thermal (plasma-free) ALD of Mo on Mo(110), Mo(C₆H₆)(CO)₃ + H₂O chemistry, doses: 10 Pa for 2 s then 100 Pa for 10 s, with 5 s purges; a mean-field microkinetic model on optB88-vdW//rev-vdW-DF2 (worse than guessing on published processes) (remark: this model missed its lab check; the model has no sink for the precursor's carbon, so any that stays limits growth; saturation is unsure, as dense layers rebuild the surface; no growth of Mo, with solid MoO2 favoured; that may be false, as this functional puts deposition too far uphill; not yet steady); net GPC (Mo, 200 °C) 0.079 atoms/nm²